Computed values

Q: What does WC give for AlIn2P2Sb (P3m1, no. 156) (remark: doubtful: it includes the strain energy of another functional's geometry)?
A: The enthalpy of formation is -0.20 eV atom⁻¹.

Q: What does r²SCAN+SOC give for intermetallic AuCuGaAl (Cmme, no. 67)?
A: The enthalpy of formation is -0.13 eV atom⁻¹.

Task: estimate the WC result for intermetallic Ru3RhAu4 (C222, no. 21).
Answer: enthalpy of formation 0.37 eV atom⁻¹

Q: What does HSE06 give for intermetallic MoNi3 (Pm-3n, no. 223)?
A: The enthalpy of formation is 0.09 eV atom⁻¹.